DFT results

Formula & Case & Theory & Remark & Thermodynamically stable charge state at E_F = E_VBM of monoclinic HfO2 [e] & Lowest-formation-energy charge state for E_F at the conduction band edge of m-HfO2 [e] \\
\hline
an O vacancy with added F near the interface of monoclinic HfO2(001) on amorphous SiO2 & 1.5 Å into the monoclinic HfO2 from interface 1 & TASK & one site in one model; shallow levels aren't counted & 1 & -1 \\